Hf2CN (No. 10), neutral hafnium vacancy (site 1 of 4), 24-atom cell; DFT (PBEsol); DOS near EF (about ±0.4 eV): 0.145 states/eV per atom
VWS3Se (No. 156), chlorine-for-selenium substitution, 25% Cl; DFT (PBE); DOS near EF (about ±0.4 eV): 0.324 states/eV per atom